When Y replacing Si in 3C-silicon carbide [F-43m] (defect charge -1, concentration 1e20 cm⁻³, carrier-phonon scattering not included) is calculated with r2SCAN + T-matrix and Boltzmann transport (remark: this method missed its lab check on dopants that give free carriers; may not be converged in the phonon mesh), the lattice thermal conductivity at 300 K (with only the defect's mass change) is 240 W/(m K).